Calculated properties

* defect complex of an oxygen vacancy and an added hydrogen atom near the a-SiO2/a-InGaZnO4 heterointerface, 1.3 Å into the amorphous InGaZnO4 from interface 1: TASK (remark: one site in one model; shallow levels aren't counted; the passivant doesn't stay bonded at the defect; includes a wider rearrangement of the stack) stable defect charge at EF − EV = 0, with EV that of a-InGaZnO4 3 e, stable charge state at the CBM of amorphous InGaZnO4 1 e
* an O vacancy near the interface of amorphous Al2O3 on amorphous InGaZnO4, 0.2 Å into the amorphous InGaZnO4 from interface 1, at a site bonded to 1 Al + 1 Ga + 1 Zn: TASK (remark: one site in one model; shallow levels aren't counted; a lower structure may be missing) stable defect charge at EF − EV = 0, with EV that of a-InGaZnO4 2 e, stable charge state at the CBM of amorphous InGaZnO4 0.00 e